TlLa(SO₄)₂ (space group R-3m, rhombohedral) by r2SCAN meta-GGA → average Bader volume of Tl 28.7 Å3, average Bader volume of La 18.1 Å3, average Bader volume of S 3.4 Å3, average Bader volume of O 14.9 Å3
La₂MgGa₂ (space group P4/mbm, tetragonal) by r2SCAN meta-GGA → average Bader volume of La 26.4 Å3, average Bader volume of Mg 16.6 Å3, average Bader volume of Ga 33.0 Å3
C10H18N4O6 (space group P-1) by r2SCAN+rVV10 → average Bader volume of C 6.6 Å3, average Bader volume of H 4.9 Å3, average Bader volume of O 16.8 Å3, average Bader volume of N 13.6 Å3
Na₃NpCl₆ (space group R-3, rhombohedral) by r2SCAN+U → average Bader volume of Na 9.5 Å3, average Bader volume of Np 21.4 Å3, average Bader volume of Cl 36.6 Å3
K3Na2SnBi3 (space group Ibca) by r2SCAN+rVV10 → average Bader volume of K 25.6 Å3, average Bader volume of Na 10.8 Å3, average Bader volume of Sn 33.1 Å3, average Bader volume of Bi 63.6 Å3
IrSb2 (space group Pnnm) by r2SCAN meta-GGA → average Bader volume of Ir 22.0 Å3, average Bader volume of Sb 23.0 Å3
KCrP₂O₇ (space group P2₁/c, monoclinic) by r2SCAN+U → average Bader volume of K 19.7 Å3, average Bader volume of Cr 7.7 Å3, average Bader volume of P 2.8 Å3, average Bader volume of O 15.3 Å3
Pt5ZnBi (space group P4/mmm) by r2SCAN meta-GGA → average Bader volume of Pt 18.3 Å3, average Bader volume of Zn 9.7 Å3, average Bader volume of Bi 20.6 Å3
Bi₃O₄F (space group C2, monoclinic) by r2SCAN meta-GGA → average Bader volume of Bi 21.1 Å3, average Bader volume of O 15.0 Å3, average Bader volume of F 17.6 Å3
Ba₂Pd₁₂Sn₇ (space group P-3, trigonal) by r2SCAN meta-GGA → average Bader volume of Ba 24.9 Å3, average Bader volume of Pd 20.3 Å3, average Bader volume of Sn 19.4 Å3
HfNb₂B₆ (space group P6/mmm, hexagonal) by r2SCAN meta-GGA → average Bader volume of Hf 11.0 Å3, average Bader volume of Nb 11.7 Å3, average Bader volume of B 8.4 Å3
Tl₂LaPuSe₄ (space group P2/m, monoclinic) by r2SCAN+rVV10 → average Bader volume of Tl 31.8 Å3, average Bader volume of La 22.1 Å3, average Bader volume of Pu 22.0 Å3, average Bader volume of Se 34.7 Å3
Li₃ReH₈ (space group I-42m, tetragonal) by r2SCAN meta-GGA → average Bader volume of Li 3.7 Å3, average Bader volume of Re 15.8 Å3, average Bader volume of H 8.1 Å3
Cr₂VI₆ (space group C2/m, monoclinic) by r2SCAN+U+rVV10 → average Bader volume of Cr 13.8 Å3, average Bader volume of V 13.2 Å3, average Bader volume of I 43.1 Å3
YThPd2 (space group Amm2) by r2SCAN meta-GGA → average Bader volume of Y 16.2 Å3, average Bader volume of Th 24.0 Å3, average Bader volume of Pd 26.8 Å3
LaAu2Sn2 (space group I4/mmm) by r2SCAN meta-GGA → average Bader volume of La 24.0 Å3, average Bader volume of Au 26.2 Å3, average Bader volume of Sn 23.1 Å3
BaRuSn₄ (space group I4/mcm, tetragonal) by r2SCAN meta-GGA → average Bader volume of Ba 31.1 Å3, average Bader volume of Ru 20.9 Å3, average Bader volume of Sn 29.9 Å3
Hg₃HfTe₂F₆ (space group P-3m1, trigonal) by r2SCAN+rVV10 → average Bader volume of Hg 28.6 Å3, average Bader volume of Hf 9.8 Å3, average Bader volume of Te 32.6 Å3, average Bader volume of F 15.8 Å3
KEuBr₃ (space group Cmcm, orthorhombic) by r2SCAN+rVV10 → average Bader volume of K 21.9 Å3, average Bader volume of Eu 21.1 Å3, average Bader volume of Br 41.9 Å3
Ba6Ge2O (space group P21/c) by r2SCAN meta-GGA → average Bader volume of Ba 34.4 Å3, average Bader volume of Ge 53.4 Å3, average Bader volume of O 17.5 Å3
La₄P₃F (space group Cmmm, orthorhombic) by r2SCAN+rVV10 → average Bader volume of La 23.5 Å3, average Bader volume of P 31.1 Å3, average Bader volume of F 16.6 Å3
Zr2Ti3Ir (space group R-3m) by r2SCAN meta-GGA → average Bader volume of Zr 18.5 Å3, average Bader volume of Ti 14.5 Å3, average Bader volume of Ir 29.4 Å3
Ba₅LaO₆ (space group C2/m, monoclinic) by r2SCAN meta-GGA → average Bader volume of Ba 25.2 Å3, average Bader volume of La 19.7 Å3, average Bader volume of O 16.5 Å3
RbPbBr₂Cl (space group I4/mcm, tetragonal) by r2SCAN+rVV10 → average Bader volume of Rb 32.4 Å3, average Bader volume of Pb 24.1 Å3, average Bader volume of Br 42.5 Å3, average Bader volume of Cl 39.1 Å3